Task: estimate the r2SCAN result for the [1-10] asymmetric tilt boundary Σ3(552)/(112) in BCC Ta (remark: this method missed its lab check; may depend on the cell's size).
Answer: GB energy 1.197 J/m² and ΔV/A 0.19 Å

Task: estimate the LDA result for polar orthorhombic HfO<sub>2</sub> (space group 29) with a cation-site Si fraction of 6.25% ((001) thin film, in-plane biaxial strain -3%, one Hf<sub>30</sub>Si<sub>2</sub>O<sub>64</sub> quasirandom supercell, homogeneous ferroelectric switching along the Pbcm path in which O²⁻ penetrates the cation planes) (remark: the same calculation in r2SCAN+rVV10 missed its lab check; real films switch at far lower fields).
Answer: forward intrinsic coercive field (maximum-slope estimate from the switching path) 24.1 MV/cm and E<sub>c</sub> (intrinsic, max. path slope, backward) 23.8 MV/cm

Task: estimate the vdW-DF2 result for tricarbonyl(2,3-dimethylbutadiene)ruthenium adsorbed on Ru(0001), with a quarter layer of O in hcp hollows (2×2) (coverage 0.99 per nm², reacted: split into RuC8H10O2 (on Ru) and CO (on Ru), 1 Ru-C bond opened) (remark: not checked against measurements; other products may be lower).
Answer: energy change on reactive adsorption of the gas-phase molecule (negative if exothermic) -1.40 eV

Q: What does optB88-vdW//rev-vdW-DF2 give for the reaction Ni(dmap)* + O* → Ni(CH3N(CH2)CH2CH(CH3)O)* + OH* on Ni(111) (dmap: 1-dimethylamino-2-propoxide) (remark: this method puts whole depositions too far uphill)?
A: The ΔE<sub>rxn</sub> (species adsorbed separately) is 0.30 eV.

Q: What does rev-vdW-DF2 give for Ti(NH2)CpCl adsorbed on N/Ti-terminated TiN(100)?
A: The shortest interfacial Ti–N bond, adsorbate Ti to surface N is 2.03 Å, the nearest-neighbour distance from adsorbate Ti to surface Ti is 2.93 Å, the shortest interfacial Cl–Ti bond, adsorbate Cl to surface Ti is 2.53 Å, the shortest interfacial N–Ti bond, adsorbate N to surface Ti is 2.13 Å, the r<sub>max</sub>(Ti–C), adsorbate-internal bonds is 2.41 Å and the max. C-C bond length (adsorbate) is 1.44 Å.

Q: What does ωB97M-V/SMD//B3LYP-D4 give for Si-O bond breaking by H<sub>3</sub>PO<sub>4</sub>(aq) in SiO<sub>2</sub> modeled as a Si(OSiH<sub>3</sub>)<sub>2</sub>Cl-OSiH<sub>3</sub> cluster (extra explicit waters: 3, etchant: 1 M, mechanism: associative) (remark: this method missed its lab check; the change with temperature is unreliable)?
A: The maximum Gibbs energy rise from the reactants or any minimum to a later transition state at 80 °C is 93.0 kJ mol⁻¹, the decadic logarithm of the Eyring–Polanyi rate per bond in s⁻¹ at 80 °C with etchant at 1 mol dm⁻³ is -0.9, the maximum Gibbs energy rise from the reactants or any minimum to a later transition state at 160 °C is 112.6 kJ mol⁻¹ and the decadic logarithm of the Eyring–Polanyi rate per bond in s⁻¹ at 160 °C with etchant at 1 mol dm⁻³ is -0.6.

Task: estimate the rev-vdW-DF2 result for SiHI<sub>3</sub> adsorbate on Mo<sub>5</sub>Si<sub>3</sub>(110), Si-terminated (remark: this method missed its lab check on binding energies).
Answer: harmonic Gibbs free energy of adsorption at 10 Pa and 200 °C 0.46 eV, harmonic Gibbs free energy of adsorption at 10 Pa and 300 °C 0.73 eV and harmonic Gibbs free energy of adsorption at 10 Pa and 400 °C 0.99 eV

Q: What does r2SCAN give for Ru on Al sites at the (211) twin boundary in θ-CuAl<sub>2</sub> (substitutional at the most open Al site, one solute per 0.74 nm²) (remark: not checked against measurements)?
A: The solute segregation energy, referenced to a substitutional site in bulk CuAl<sub>2</sub> (negative values favour segregation) is -0.48 eV.

Task: estimate the PBEsol result for the band of the rock of NH2 bonded to Si (the lower in wavenumber of 2 such; 2 modes per cell) at the reacting site after the step N-H* + MoF6 → N-MoF5* + HF on β-Si3N4(0001) with 6.0 NH2 and 6.0 NH per nm² (1.5 nm² cell) (remark: such values missed their lab check in r2SCAN+rVV10; the product may have lower forms; less sure, as it couples to atoms that were held).
Answer: intensity-weighted average harmonic wavenumber 799 cm^-1

Q: What does PBEsol + dilute-defect thermodynamics give for a Rh self-interstitial (Rh<sub>i</sub>) in Rh<sub>2</sub>Si (Pnma) (two Rh atoms sharing one Rh site, pair axis roughly ∥ ⟨010⟩) (remark: not checked against measurements)?
A: The effective formation energy at 300 °C in the stoichiometric crystal is 4.33 eV, the apparent defect formation energy at 300 °C, 0.2 at.% excess Rh is 3.81 eV and the apparent defect formation energy at 300 °C, 0.2 at.% excess Si is 5.20 eV.

Task: estimate the r2SCAN result for Ge (Fd-3m) (tensile axis ∥ [210], all other σ<sub>ij</sub> = 0).
Answer: true stress σ at a tensile strain of 15% 12.7 GPa, true stress σ at a tensile strain of 17.5% 13.7 GPa, true stress σ at a tensile strain of 20% 13.9 GPa, true stress σ at a tensile strain of 22.5% 13.8 GPa, true stress σ at a tensile strain of 25% 13.7 GPa and true stress σ at a tensile strain of 27.5% 13.6 GPa

Q: What does HSE06 on r2SCAN+rVV10 geometries give for vacancy-compensated Pbcn-HfO<sub>2</sub> containing 3.12 at.% Al and 3.12 at.% Gd on a cation basis with 1.56% of its O sites empty (cell and ions relaxed to zero stress, single Hf<sub>30</sub>AlGdO<sub>63</sub> SQS cell) (remark: not checked against measurements; 4f levels left out)?
A: The highest occupied state relative to that of the ferroelectric Pca2_1 phase (anion alignment) is -0.31 eV and the CBO with respect to the polar Pca21 phase, aligned at the anions is 0.07 eV.

Task: estimate the r2SCAN ΔSCF on HSE06 geometries result for an O atom (bonded to 2 Si at 1.64 Å with an angle of 142°; 4.1 Å from the defect's centre; 0.1 Å into the Si from the interface) at a Si dangling bond (backed by three Si) (charge +1; 1.0 Å into the Si from the interface) in a stack of HfSiO4 on Si(001) (remark: atoms' shifts narrowly missed their lab check; one small model of the interface; includes this model's interface dipole).
Answer: O 1s BE shift (reference: mean peak position inside the amorphous HfSiO<sub>4</sub>, defect absent) -0.12 eV

Task: estimate the optB88-vdW//r2SCAN+rVV10 result for the reaction MoCl5 → MoCl4* + Cl* at a full inhibitor layer of butyl(dimethylamino)dimethylsilane (bound by SiMe2(nBu)(NMe2) → SiC8H20N* + ½ H2; 2.0 per nm²), less one molecule per cell, on bare (110) face of tungsten (1.48 nm² of surface per supercell) (remark: not checked against measurements; from a constrained structure, not a true saddle).
Answer: transition-state energy relative to the separated reactants -5.80 eV and transition-state destabilization by the inhibitor (positive if raised), inhibited minus uninhibited surface at their respective best sites 0.20 eV

Task: estimate the CCSD(T)//ωB97X-D3(BJ) result for the gas-phase oxidative addition Co(CO)3 + H2O → CoH(OH)(CO)3 (remark: the same calculation in ωB97M-V missed its lab check on activation energies; a large T1 diagnostic; its basis overbinds saddles with such heavy atoms, so the barrier is probably too low).
Answer: Δ‡H at 298 K (doublet PES, referenced to separated reactants) 67.9 kJ mol⁻¹

Task: estimate the HSE06 on r2SCAN geometries result for a Zn atom (neighbours O at 1.97, 1.99, 2.01, 2.09 and 2.30 Å; nearest metal Ga at 2.95 Å; 2.18 Å from the defect) at interstitial H (charge +1; as a hydroxyl; nearest metals Zn at 2.2 Å, Zn at 2.4 Å, Zn at 2.7 Å, In at 2.7 Å and In at 2.9 Å) in am-InGaZnO<sub>4</sub> (remark: such values missed their lab check; a learned potential made the glass).
Answer: C_Q (e²qQ/h) of ⁶⁷Zn 20.5 MHz and quadrupole asymmetry parameter η 0.38

Q: What does ωB97M-V//r2SCAN+rVV10 give for the reaction Li* + PMe3(g) → Li(PMe3)* at a top Li atom (originally bonded to 5 F) on (100) LiF (periodic surface cell, 1.18 nm² in area) (remark: not checked against measurements)?
A: The ligand uptake energy (negative = exothermic) is -0.42 eV.

Q: What does r2SCAN with half a core hole give for an O atom (of a hydroxyl; neighbours Ga at 1.92 Å (which has 5 O), Zn at 2.07 Å (4 O), In at 2.52 Å (5 O); H at 0.992 Å; 0.99 Å from the defect) at interstitial H (charge +1; as a hydroxyl; nearest metals Zn at 2.3 Å, Ga at 2.4 Å, Zn at 2.7 Å, In at 2.8 Å and Ga at 2.9 Å) in amorphous InGaZnO_x (In/Ga/Zn molar ratio 3/1/2) (1 eV broadening, energies calibrated against the measured ZnO peak) (remark: not checked against measurements; a learned potential made the glass)?
A: The peak absorption cross section at the oxygen K edge (1st peak out of 2) is 1.20 Mb and the σ<sub>abs</sub> at O K-edge peak 2 of 2 is 1.28 Mb.

Q: What does HSE06 give for Fe on Hf's site in monoclinic HfO2 (P21/c) (charge +1, spin 5/2, about C1 symmetry, nucleus: O with 1 Fe at 1.98 Å and 3 Hf at 2.18 to 2.46 Å, 1.98 Å from the atom with the most spin)?
A: The ¹⁷O principal hyperfine coupling constant (smallest in magnitude) is -0.90 MHz, the principal component of A(¹⁷O) with the second-largest magnitude is -5.18 MHz, the ¹⁷O HFC principal value A<sub>ii</sub> (greatest in magnitude) is -6.15 MHz and the core-polarisation term of the isotropic ¹⁷O HFCC is 0.36 MHz.

Task: estimate the PBEsol ΔSCF on r2SCAN+rVV10 geometries result for a Cl atom (bonded to Ta, and to Ni of the surface; Cl-Ta 2.44 Å, Cl-surface Ni 2.31 Å) of intact adsorbed TaCl5 on clean NiSi(010) surface (indexed in Pnma with b as the shortest axis) (0.89 nm⁻² coverage) (remark: its lab check passed, but had no case like this; the thin slab distorts; the surface is metastable, as it has a lower form; at best metastable, as a reacted form is lower).
Answer: Cl 2p3/2 BE (vs. E<sub>F</sub>, one-point calibration to experiment) 198.85 eV

Q: What does LDA give for a stack of two oppositely oriented ZrSe<sub>2</sub> monolayers halfway between the AbC AcB and AbC BaC arrangements (under -4% biaxial strain, stacking listed bottom to top, anions in uppercase) (remark: not checked against measurements; rough, as the gap is nearly or fully closed)?
A: The stacking energy ΔE<sub>stack</sub> relative to the AbC AcB registry is 11.39 meV per unit cell and the vertical distance between the nearest atomic planes of adjacent layers is 2.969 Å.

Q: What does PBEsol give for Bi solute at the Σ3 (112)[1-10] STGB in fcc Cu (areal solute density 1/0.63 nm⁻²) (remark: the same calculation in r2SCAN missed its lab check)?
A: The segregation energy at the most stable site, relative to a substitutional site in bulk Cu (negative = favorable segregation) is -0.66 eV.

Q: What does r2SCAN give for O at an interstitial site in amorphous In-Ga-Zn oxide (In:Ga:Zn = 1:1:2 at. ratio) (peroxide dumbbell when relaxed at charge 0, O–Zn 1.96 Å and O–In 2.16 Å at one end, O–Zn 2.00/2.25 Å at the other) (remark: a learned potential made the glass; not checked against measurements, and a related check on crystals missed; one site in one model)?
A: The transition level ε(2-/0) measured from the VBM is 0.78 eV.

Task: estimate the binary-encounter-Bethe (BEB) theory on Hartree-Fock orbitals with an ωB97M-V threshold result for gaseous c-C4H6F2 (name: 1,1-difluorocyclobutane) (remark: not checked against measurements).
Answer: electron-impact ionization rate constant (Maxwellian EEDF, T<sub>e</sub> = 2 eV) 7.8e-17 m³/s, electron-impact ionization rate constant (Maxwellian EEDF, T<sub>e</sub> = 3 eV) 9e-16 m³/s, electron-impact ionization rate constant (Maxwellian EEDF, T<sub>e</sub> = 5 eV) 7.9e-15 m³/s and electron-impact ionization rate constant (Maxwellian EEDF, T<sub>e</sub> = 10 eV) 5.3e-14 m³/s